Computed values

When tetragonal RhPt$_6$Ge [I4mm, #107] is calculated with DFT-r2SCAN, the compression modulus is 229 GPa.

We ran DFT-r2SCAN on cubic Sc$_3$NbO [Pm$\bar{3}$m, #221] and found that its modulus of rigidity (G) is 51 GPa and its Young modulus is 132 GPa.